- monoclinic P21/c HfO2 co-doped with Al (6.25%) and Nb (6.25%) on the cation sublattice, on a (001) polar-phase template at 0% epitaxial strain, in its own energetically favored orientation, one Hf28Al2Nb2O64 quasirandom configuration: r2SCAN+rVV10 mean Born effective charge of Al 3.49 e, mean Born effective charge of Hf 5.14 e, mean Born effective charge of Nb 6.17 e, mean Born effective charge of O -2.55 e